Simulation summary

| Formula | Case | Functional | Remark | Result |
|---|---|---|---|---|
| clean TiO<sub>2</sub> anatase (101) | ordered monolayer of the carboxylic acid C12H25NO2 (R-COOH → RCOO* + H*, R = 11-aminoundecyl, H* on a surface anion), 3.45 molecules per nm², 2 per cell | r2SCAN+rVV10 on rev-vdW-DF2 geometries | this kind of calculation missed its lab check; such changes were mostly too negative | ΔWF upon coating (vacuum-level offset, band bending not included) -1.07 eV |
| bare Rh(111) | ordered monolayer of the carboxylic acid C12H25NO2 (R-COOH → RCOO* + ½ H2, R = 11-aminoundecyl), 5.36 molecules per nm², 1 per cell | BEEF-vdW on rev-vdW-DF2 geometries | this kind of calculation missed its lab check; such changes were mostly too negative | work function shift relative to the uncoated surface -1.90 eV |
| (111) face of bare aluminum | ordered monolayer of the thiol C11H22S (R-SH → RS* + ½ H2, R = undec-10-enyl), 4.84 molecules per nm², 1 per cell | rev-vdW-DF2 | this kind of calculation missed its lab check; such changes were mostly too negative; a thicker slab binds a little more weakly | work function shift relative to the uncoated surface -0.64 eV |
| bare Ni(111) | ordered monolayer of the carboxylic acid C13H26O2 (R-COOH → RCOO* + ½ H2, R = dodecyl), 3.85 molecules per nm², 1 per cell | BEEF-vdW on rev-vdW-DF2 geometries | this kind of calculation missed its lab check; such changes were mostly too negative | work function shift relative to the uncoated surface -1.16 eV |